compound & symmetry & case & method & DOS within ~0.2 eV of E$_F$ [states/eV per atom] \\
\hline
ordered Sr$_3$Al$_{0.5}$In$_{0.5}$O & Fm$\bar{3}$m & -0.75% biaxial strain in the (001) plane & r2SCAN-L & 0.893 \\
Mo$_2$Ru$_5$ & R$\bar{3}$m & - & GAM & 1.203 \\